Simulation summary

β-Si3N4 (P63/m, #176), substitutional Mn on the Si site, charge -1, spin 2, about Cs symmetry, nucleus: N with 2 Si at 1.67 Å and 1 Mn at 1.93 Å, 1.93 Å from the atom with the most spin, mean of 2 alike | r2SCAN on HSE06 geometries (remark: in a test radical the isotropic part was over 25% off the all-electron value) | ¹⁴N Fermi contact hyperfine constant: 3.02 MHz | nitrogen-14 anisotropic hyperfine parameter (A∥ − a)/2: 0.83 MHz
wurtzite GaN (P63mc), vacancy of Ga, charge 0, spin 3/2, about C3v symmetry, nucleus: N with 4 Ga at 1.94 to 1.96 Å, 3.03 Å from the atom with the most spin, mean of 9 alike | r2SCAN on HSE06 geometries (remark: in a test radical the isotropic part was over 25% off the all-electron value) | ¹⁴N Fermi contact hyperfine constant: 1.14 MHz | nitrogen-14 anisotropic hyperfine parameter (A∥ − a)/2: 0.70 MHz
wurtzite AlN, substitutional B on the Al site, charge +1, spin 1/2, about Cs symmetry, nucleus: N with 4 Al at 1.88 to 1.91 Å, 2.91 Å from the atom with the most spin, mean of 2 alike | DD-PBE0 on HSE06 geometries | ¹⁴N Fermi contact hyperfine constant: 3.41 MHz | nitrogen-14 anisotropic hyperfine parameter (A∥ − a)/2: 2.27 MHz | ¹⁴N quadrupole coupling constant e²qQ/h: 0.10 MHz | N↑ − N↓ in the atom's Voronoi cell: 0.039 electrons